Q: What does PET-MAD-S 1.6 (machine-learned potential) give for the (100) surface of Ag4 Pt7 in #12 (8.9-Å-thick slab)?
A: The surface energy γ is 1.5 J m-2.